LAK on r2SCAN geometries gives a Zn atom (bonded to 4 O at 1.87 to 2.08 Å) in amorphous InGaZnO4 (cooled at 3 K/ps) (defect-free, quenched sample 5) (remark: such values missed their lab check; a learned potential made the glass) a ⁶⁷Zn NQCC (C_Q) of -27.6 MHz.